In2 Sn1 Ti5(100) slab in I4/mmm, 8.3 Å thick film by DFT (LDA) => E_vac − E_F 4.3 eV
Ca1 Ga2 Pt2(100) slab in I4/mmm, 6.1 Å thick film by optB88-vdW => calculated electronic band gap 0.0 eV
Cd4 S3 Se1 Te2 Zn2 in Cm by DFT (PBEsol) => ρ_calc 5.302 g/cm^3, mean NN distance 2.534 Å, a 22.14 Å, lattice parameter b 4.179 Å, cell length c 7.236 Å, angle between the a and c axes of the conventional cell 109.0 degrees
Ge1 Sc1 Se1(100) slab in P4/nmm, 9.2 Å thick film by DFT (r2SCAN) => surface energy γ 1.1 J m-2
FeCo6Ga3 in P21/m, (010) surface, 4.0 Å film by DFT (r2SCAN) => E_vac − E_F 4.7 eV
Ba3SrPt3 in R-3 by DFT (PBEsol) => mean atomic volume 32 Å3/atom
Al6 As1 N1 Sb4 in C2, Te substitutional on Sb (TeSb) (site 1 of 4), doped with 4.17% tellurium by hybrid DFT (HSE06) => calculated largest eigenvalue gap in the neighborhood of the Fermi level 0.292 eV, calculated E_LUMO − E_HOMO 0.000 eV
Al2 Pd1 Pt8 in P-1, neutral Al-site vacancy (VAl), 33-atom supercell, referenced to the pure elements by hybrid DFT (HSE06) (remark: doubtful: it includes the strain energy of another functional's geometry) => E_form 3.9 eV